Calculated properties

Q: What does r²SCAN with independent particles and HSE06's gap, at 589 nm give for Ba8Ti3SiS16 (Pm)?
A: The birefringence at 589 nm (if below the direct band gap) is 0.071 and the real part of the refractive index at 589 nm (provided the direct gap exceeds the photon energy) is 2.44.

Q: What does r²SCAN with independent particles and HSE06's gap, at 589 nm give for Zn6Ge3Se5S7 (Cm)?
A: The birefringence at 589 nm (if below the direct band gap) is 0.049 and the real part of the refractive index at 589 nm (provided the direct gap exceeds the photon energy) is 2.57.

Task: estimate the r²SCAN with independent particles and HSE06's gap, at 589 nm result for RbSbB2O6 (Pmn2_1).
Answer: birefringence at 589 nm (if below the direct band gap) 0.044 and real part of the refractive index at 589 nm (provided the direct gap exceeds the photon energy) 1.66

Q: What does r²SCAN+rVV10 with independent particles and HSE06's gap, at 589 nm give for BaS2 (I4/mcm)?
A: The birefringence at 589 nm (if below the direct band gap) is 0.197 and the real part of the refractive index at 589 nm (provided the direct gap exceeds the photon energy) is 2.34.

Q: What does r²SCAN+rVV10 with independent particles and HSE06's gap, at 589 nm give for Ruddlesden-Popper Ba2SnO4?
A: The birefringence at 589 nm (if below the direct band gap) is 0.044 and the real part of the refractive index at 589 nm (provided the direct gap exceeds the photon energy) is 1.99.

Task: estimate the r²SCAN with independent particles and HSE06's gap, at 589 nm result for CuMgF5 (C2/c).
Answer: birefringence at 589 nm (if below the direct band gap) 0.487 and real part of the refractive index at 589 nm (provided the direct gap exceeds the photon energy) 1.75

Task: estimate the r²SCAN with independent particles and HSE06's gap, at 589 nm result for HgAsO3 (P-31m).
Answer: birefringence at 589 nm (if below the direct band gap) 0.348 and real part of the refractive index at 589 nm (provided the direct gap exceeds the photon energy) 2.09

Q: What does r²SCAN+rVV10 with independent particles and HSE06's gap, at 589 nm give for InSbO4 (I41md)?
A: The birefringence at 589 nm (if below the direct band gap) is 0.065 and the real part of the refractive index at 589 nm (provided the direct gap exceeds the photon energy) is 2.03.

Q: What does r²SCAN+rVV10 with independent particles and HSE06's gap, at 589 nm give for Si3Cl4F4 (Cc)?
A: The birefringence at 589 nm (if below the direct band gap) is 0.213 and the real part of the refractive index at 589 nm (provided the direct gap exceeds the photon energy) is 1.76.

Q: What does r²SCAN+rVV10 with independent particles and HSE06's gap, at 589 nm give for GaSn2Br5 (P2_1/c)?
A: The birefringence at 589 nm (if below the direct band gap) is 0.094 and the real part of the refractive index at 589 nm (provided the direct gap exceeds the photon energy) is 2.48.

Task: estimate the r²SCAN with independent particles and HSE06's gap, at 589 nm result for BaTi(AsO4)2 (C2/m).
Answer: birefringence at 589 nm (if below the direct band gap) 0.049 and real part of the refractive index at 589 nm (provided the direct gap exceeds the photon energy) 1.87

Task: estimate the r²SCAN with independent particles and HSE06's gap, at 589 nm result for SnSbSF3 (P1).
Answer: birefringence at 589 nm (if below the direct band gap) 0.222 and real part of the refractive index at 589 nm (provided the direct gap exceeds the photon energy) 2.17

Q: What does r²SCAN+rVV10 with independent particles and HSE06's gap, at 589 nm give for K2S3 (Cmc2_1)?
A: The birefringence at 589 nm (if below the direct band gap) is 0.490 and the real part of the refractive index at 589 nm (provided the direct gap exceeds the photon energy) is 2.12.

Q: What does r²SCAN+rVV10 with independent particles and HSE06's gap, at 589 nm give for Ca2PI (R-3m)?
A: The birefringence at 589 nm (if below the direct band gap) is 0.045 and the real part of the refractive index at 589 nm (provided the direct gap exceeds the photon energy) is 2.55.

Task: estimate the r²SCAN+rVV10 with independent particles and HSE06's gap, at 589 nm result for CaInBrCl2 (Cmcm).
Answer: birefringence at 589 nm (if below the direct band gap) 0.074 and real part of the refractive index at 589 nm (provided the direct gap exceeds the photon energy) 2.05

Q: What does r²SCAN+rVV10 with independent particles and HSE06's gap, at 589 nm give for In2TiOF4 (Pnma)?
A: The birefringence at 589 nm (if below the direct band gap) is 0.473 and the real part of the refractive index at 589 nm (provided the direct gap exceeds the photon energy) is 2.37.